First-principles data

With HSE06 on r2SCAN+rVV10 geometries, we obtain for undoped tetragonal Hf0.25Zr0.75O2 (P42/nmc) with charge-uncompensated vacancies on 6.25% of O sites (σ = 0, single SQS configuration, Zr24Hf8O60) (remark: not checked against measurements) a HOMO offset relative to the polar orthorhombic Pca2_1 phase, with levels aligned at the anions of 0.08 eV and a ΔE_CBM vs polar Pca21 phase (anion alignment) of -0.03 eV.

Calculations on antipolar Pbca-ZrO2 with 6.25% of the host cations replaced by lanthanum and 1.56% of the oxygen sites left vacant to compensate (σ = 0, single SQS configuration, Zr30La2O63) with HSE06 on r2SCAN+rVV10 geometries (remark: not checked against measurements) yield a HOMO offset relative to the polar orthorhombic Pca2_1 phase, with levels aligned at the anions of -0.05 eV and a ΔE_CBM vs polar Pca21 phase (anion alignment) of 0.04 eV.

With HSE06 on r2SCAN+rVV10 geometries, we obtain for antipolar Pbca-HfO2 with 6.25% of the host cations replaced by boron and 1.56% of the oxygen sites left vacant to compensate (σ = 0, single SQS configuration, Hf30B2O63) (remark: not checked against measurements) a HOMO offset relative to the polar orthorhombic Pca2_1 phase, with levels aligned at the anions of 0.02 eV and a ΔE_CBM vs polar Pca21 phase (anion alignment) of -0.09 eV.

Calculations on antipolar orthorhombic (Pbca) Hf0.5Zr0.5O2 with Al on 6.25% of the cation sites and Ta on 6.25% of the cation sites (stress-free, one quasi-random Hf14Zr14Al2Ta2O64 cell) with HSE06 on r2SCAN+rVV10 geometries (remark: not checked against measurements) yield a HOMO offset relative to the polar orthorhombic Pca2_1 phase, with levels aligned at the anions of -0.06 eV and a ΔE_CBM vs polar Pca21 phase (anion alignment) of -0.15 eV.

Calculations on antipolar orthorhombic ZrO2 (space group Pbca) with substitutional calcium at 3.12% of cation sites, charge-compensating vacancies at 1.56% of O sites and uncompensated vacancies at another 1.56% of O sites (σ = 0, single SQS configuration, Zr31CaO62) with HSE06 on r2SCAN+rVV10 geometries (remark: not checked against measurements) yield a HOMO offset relative to the polar orthorhombic Pca2_1 phase, with levels aligned at the anions of -0.05 eV and a ΔE_CBM vs polar Pca21 phase (anion alignment) of -0.01 eV.

With HSE06 on r2SCAN+rVV10 geometries, we obtain for antipolar orthorhombic (Pbca) HfO2 with Al on 6.25% of the cation sites, Sc on 6.25% of the cation sites and compensating vacancies on 3.12% of the O sites (stress-free, one quasi-random Hf28Al2Sc2O62 cell) (remark: not checked against measurements) a HOMO offset relative to the polar orthorhombic Pca2_1 phase, with levels aligned at the anions of -0.14 eV and a ΔE_CBM vs polar Pca21 phase (anion alignment) of -0.39 eV.

Calculations on Ce-doped tetragonal HfO2 (P42/nmc) with 18.8% of the cation sites substituted (σ = 0, single SQS configuration, Hf26Ce6O64) with HSE06 on r2SCAN+rVV10 geometries (remark: not checked against measurements; the tetragonal cell is distorted, and is tetragonal only on average) yield a HOMO offset relative to the polar orthorhombic Pca2_1 phase, with levels aligned at the anions of -0.06 eV and a ΔE_CBM vs polar Pca21 phase (anion alignment) of -0.10 eV.

With HSE06 on r2SCAN+rVV10 geometries, we obtain for antipolar Pbca-Hf0.5Zr0.5O2 with 12.5% of the host cations replaced by samarium and 3.12% of the oxygen sites left vacant to compensate (σ = 0, single SQS configuration, Hf14Zr14Sm4O62) (remark: not checked against measurements; the polar phase is strongly distorted; 4f levels left out) a HOMO offset relative to the polar orthorhombic Pca2_1 phase, with levels aligned at the anions of -0.14 eV and a ΔE_CBM vs polar Pca21 phase (anion alignment) of -0.17 eV.

With HSE06 on r2SCAN+rVV10 geometries, we obtain for antipolar orthorhombic Pbca ZrO2 with 1.56% uncompensated O vacancies on the O sites (Zr32O63 supercell, zero stress) (remark: not checked against measurements) a HOMO offset relative to the polar orthorhombic Pca2_1 phase, with levels aligned at the anions of -0.03 eV and a ΔE_CBM vs polar Pca21 phase (anion alignment) of -0.05 eV.

Calculations on antipolar Pbca-ZrO2 with 3.12% of the host cations replaced by magnesium and 1.56% of the oxygen sites left vacant to compensate (σ = 0, single SQS configuration, Zr31MgO63) with HSE06 on r2SCAN+rVV10 geometries (remark: not checked against measurements) yield a HOMO offset relative to the polar orthorhombic Pca2_1 phase, with levels aligned at the anions of -0.10 eV and a ΔE_CBM vs polar Pca21 phase (anion alignment) of -0.03 eV.

Calculations on antipolar orthorhombic (Pbca) HfO2 with Ti on 25% of the cation sites (stress-free, one quasi-random Hf24Ti8O64 cell) with HSE06 on r2SCAN+rVV10 geometries (remark: not checked against measurements) yield a HOMO offset relative to the polar orthorhombic Pca2_1 phase, with levels aligned at the anions of -0.09 eV and a ΔE_CBM vs polar Pca21 phase (anion alignment) of -0.17 eV.

Calculations on antipolar orthorhombic ZrO2 (space group Pbca) with substitutional yttrium at 6.25% of cation sites, charge-compensating vacancies at 1.56% of O sites and uncompensated vacancies at another 3.12% of O sites (σ = 0, single SQS configuration, Zr30Y2O61) with HSE06 on r2SCAN+rVV10 geometries (remark: not checked against measurements) yield a HOMO offset relative to the polar orthorhombic Pca2_1 phase, with levels aligned at the anions of -0.15 eV and a ΔE_CBM vs polar Pca21 phase (anion alignment) of -0.09 eV.

With HSE06 on r2SCAN+rVV10 geometries, we obtain for t-Hf0.5Zr0.5O2 (space group P42/nmc) co-doped with 3.12% Ga and 3.12% Sc on cation sites plus 1.56% compensating V_O per O site (σ = 0, single SQS configuration, Hf15Zr15GaScO63) (remark: not checked against measurements) a HOMO offset relative to the polar orthorhombic Pca2_1 phase, with levels aligned at the anions of -0.09 eV and a ΔE_CBM vs polar Pca21 phase (anion alignment) of 0.60 eV.

Calculations on monoclinic (P21/c) ZrO2 with La on 6.25% of the cation sites, Ti on 3.12% of the cation sites and compensating vacancies on 1.56% of the O sites (stress-free, one quasi-random Zr29La2TiO63 cell) with HSE06 on r2SCAN+rVV10 geometries (remark: not checked against measurements) yield a HOMO offset relative to the polar orthorhombic Pca2_1 phase, with levels aligned at the anions of -0.02 eV and a ΔE_CBM vs polar Pca21 phase (anion alignment) of -0.28 eV.

Calculations on titanium-doped HfO2, antipolar orthorhombic phase (Pbca), dopant concentration 18.8% of cation sites (σ = 0, single SQS configuration, Hf26Ti6O64) with HSE06 on r2SCAN+rVV10 geometries (remark: not checked against measurements) yield a HOMO offset relative to the polar orthorhombic Pca2_1 phase, with levels aligned at the anions of -0.09 eV and a ΔE_CBM vs polar Pca21 phase (anion alignment) of -0.14 eV.

Calculations on Ga-substituted m-phase ZrO2 (P21/c) with a Ga cation fraction of 12.5% and a compensating O-vacancy fraction of 3.12% (σ = 0, single SQS configuration, Zr28Ga4O62) with HSE06 on r2SCAN+rVV10 geometries (remark: not checked against measurements; the polar phase is strongly distorted) yield a HOMO offset relative to the polar orthorhombic Pca2_1 phase, with levels aligned at the anions of 0.00 eV and a ΔE_CBM vs polar Pca21 phase (anion alignment) of -0.19 eV.

With HSE06 on r2SCAN+rVV10 geometries, we obtain for t-phase HfO2 (P42/nmc) with 6.25% Ca (cation-site basis) and 3.12% compensating O vacancies (O-site basis) (σ = 0, single SQS configuration, Hf30Ca2O62) (remark: not checked against measurements; the tetragonal cell is distorted, and is tetragonal only on average) a HOMO offset relative to the polar orthorhombic Pca2_1 phase, with levels aligned at the anions of 0.01 eV and a ΔE_CBM vs polar Pca21 phase (anion alignment) of 0.72 eV.

With HSE06 on r2SCAN+rVV10 geometries, we obtain for non-polar orthorhombic (Pbcn) HfO2 with Gd on 6.25% of the cation sites and Ta on 6.25% of the cation sites (stress-free, one quasi-random Hf28Gd2Ta2O64 cell) (remark: not checked against measurements; 4f levels left out) a HOMO offset relative to the polar orthorhombic Pca2_1 phase, with levels aligned at the anions of -0.35 eV and a ΔE_CBM vs polar Pca21 phase (anion alignment) of 0.16 eV.

With HSE06 on r2SCAN+rVV10 geometries, we obtain for tin-doped Hf0.5Zr0.5O2, monoclinic P21/c polymorph, 6.25% cation-site doping (σ = 0, single SQS configuration, Hf15Zr15Sn2O64) (remark: not checked against measurements) a HOMO offset relative to the polar orthorhombic Pca2_1 phase, with levels aligned at the anions of 0.03 eV and a ΔE_CBM vs polar Pca21 phase (anion alignment) of -0.19 eV.

With HSE06 on r2SCAN+rVV10 geometries, we obtain for monoclinic ZrO2 (P21/c) with 3.12% of its metal sites occupied by Sn and 3.12% of its O sites empty, the vacancies being uncompensated (σ = 0, single SQS configuration, Zr31SnO62) (remark: not checked against measurements) a HOMO offset relative to the polar orthorhombic Pca2_1 phase, with levels aligned at the anions of -0.15 eV and a ΔE_CBM vs polar Pca21 phase (anion alignment) of -0.05 eV.

With HSE06 on r2SCAN+rVV10 geometries, we obtain for tetragonal (P42/nmc) Hf0.5Zr0.5O2 with Ti on 18.8% of the cation sites (stress-free, one quasi-random Hf13Zr13Ti6O64 cell) (remark: not checked against measurements; the tetragonal cell is distorted, and is tetragonal only on average) a HOMO offset relative to the polar orthorhombic Pca2_1 phase, with levels aligned at the anions of -0.12 eV and a ΔE_CBM vs polar Pca21 phase (anion alignment) of 0.23 eV.

Calculations on non-polar orthorhombic (Pbcn) HfO2 with Sc on 6.25% of the cation sites, compensating vacancies on 1.56% of the O sites and uncompensated vacancies on 1.56% of the O sites (σ = 0, single SQS configuration, Hf30Sc2O62) with HSE06 on r2SCAN+rVV10 geometries (remark: not checked against measurements) yield a HOMO offset relative to the polar orthorhombic Pca2_1 phase, with levels aligned at the anions of -0.12 eV and a ΔE_CBM vs polar Pca21 phase (anion alignment) of -0.25 eV.

Calculations on the antipolar Pbca phase of ZrO2 with 12.5% cation-site La and 6.25% anion-site F substitution (σ = 0, single SQS configuration, Zr28La4O60F4) with HSE06 on r2SCAN+rVV10 geometries (remark: not checked against measurements) yield a HOMO offset relative to the polar orthorhombic Pca2_1 phase, with levels aligned at the anions of -0.02 eV and a ΔE_CBM vs polar Pca21 phase (anion alignment) of -0.13 eV.

With HSE06 on r2SCAN+rVV10 geometries, we obtain for monoclinic (P21/c) HfO2 with La on 6.25% of the cation sites, Sc on 6.25% of the cation sites and compensating vacancies on 3.12% of the O sites (stress-free, one quasi-random Hf28La2Sc2O62 cell) (remark: not checked against measurements) a HOMO offset relative to the polar orthorhombic Pca2_1 phase, with levels aligned at the anions of -0.06 eV and a ΔE_CBM vs polar Pca21 phase (anion alignment) of 0.54 eV.

With HSE06 on r2SCAN+rVV10 geometries, we obtain for m-phase HfO2 (P21/c), uncompensated V_O site fraction 3.12% (Hf32O62 supercell, zero stress) (remark: not checked against measurements) a HOMO offset relative to the polar orthorhombic Pca2_1 phase, with levels aligned at the anions of 0.36 eV and a ΔE_CBM vs polar Pca21 phase (anion alignment) of 0.15 eV.

Calculations on tetragonal (P42/nmc) HfO2 with Sc on 6.25% of the cation sites and Nb on 6.25% of the cation sites (stress-free, one quasi-random Hf28Sc2Nb2O64 cell) with HSE06 on r2SCAN+rVV10 geometries (remark: not checked against measurements) yield a HOMO offset relative to the polar orthorhombic Pca2_1 phase, with levels aligned at the anions of -0.11 eV and a ΔE_CBM vs polar Pca21 phase (anion alignment) of 0.10 eV.

Calculations on Zn-doped orthorhombic Pbcn Hf0.5Zr0.5O2 with 3.12% of cation sites doped and charge-compensating O vacancies on 1.56% of O sites (σ = 0, single SQS configuration, Zr16Hf15ZnO63) with HSE06 on r2SCAN+rVV10 geometries (remark: not checked against measurements) yield a HOMO offset relative to the polar orthorhombic Pca2_1 phase, with levels aligned at the anions of -0.13 eV and a ΔE_CBM vs polar Pca21 phase (anion alignment) of -0.03 eV.

With HSE06 on r2SCAN+rVV10 geometries, we obtain for antipolar orthorhombic (Pbca) Hf0.5Zr0.5O2 with uncompensated vacancies on 1.56% of the O sites (stress-free, one quasi-random Hf16Zr16O63 cell) (remark: not checked against measurements) a HOMO offset relative to the polar orthorhombic Pca2_1 phase, with levels aligned at the anions of -0.02 eV and a ΔE_CBM vs polar Pca21 phase (anion alignment) of -0.01 eV.

With HSE06 on r2SCAN+rVV10 geometries, we obtain for the non-polar Pbcn phase of Hf0.5Zr0.5O2 with 12.5% of the cations replaced by Te (σ = 0, single SQS configuration, Hf14Zr14Te4O64) (remark: not checked against measurements) a HOMO offset relative to the polar orthorhombic Pca2_1 phase, with levels aligned at the anions of -0.29 eV and a ΔE_CBM vs polar Pca21 phase (anion alignment) of 0.02 eV.

With HSE06 on r2SCAN+rVV10 geometries, we obtain for P21/c-phase Hf0.5Zr0.5O2 doped with yttrium (6.25% of cations), with oxygen vacancies on 1.56% of oxygen sites for charge compensation and on another 3.12% without compensation (σ = 0, single SQS configuration, Hf15Zr15Y2O61) (remark: not checked against measurements; an electronic state is unsure) a HOMO offset relative to the polar orthorhombic Pca2_1 phase, with levels aligned at the anions of 0.59 eV and a ΔE_CBM vs polar Pca21 phase (anion alignment) of 0.05 eV.

With HSE06 on r2SCAN+rVV10 geometries, we obtain for Hf0.5Zr0.5O2 in the monoclinic P21/c phase with cation-site fractions of 3.12% La and 3.12% Y and a compensating O-site vacancy fraction of 1.56% (σ = 0, single SQS configuration, Hf15Zr15LaYO63) (remark: not checked against measurements) a HOMO offset relative to the polar orthorhombic Pca2_1 phase, with levels aligned at the anions of 0.03 eV and a ΔE_CBM vs polar Pca21 phase (anion alignment) of 0.14 eV.

Calculations on Fe-substituted m-phase HfO2 (P21/c) with a Fe cation fraction of 6.25% and a compensating O-vacancy fraction of 1.56% (σ = 0, single SQS configuration, Hf30Fe2O63) with HSE06 on r2SCAN+rVV10 geometries (remark: not checked against measurements) yield a HOMO offset relative to the polar orthorhombic Pca2_1 phase, with levels aligned at the anions of -0.02 eV and a ΔE_CBM vs polar Pca21 phase (anion alignment) of 0.02 eV.